When AgGa2NaSe4 (I-4) is calculated with WC (remark: doubtful: it includes the strain energy of another functional's geometry), the E_mix (ref. AgGaSe2 and NaGaSe2, both I-42d) is 19.25 meV/atom.